Simulation summary

- baddeleyite-type HfO2, O-site vacancy complexed with O-site S, first O site 3-coordinate by Hf, mean 2.08 Å, second O site 3-coordinate by Hf, mean 2.08 Å, spin-only moments 1 μB (charge -1) and 0 μB (charge -2): DD-r2SCAN (remark: it has rearranged away from the named sites; one charge is never the lowest (negative U); such values missed their lab check) E_abs for electron photoemission to the conduction band from q = -2 (vertical) 1.45 eV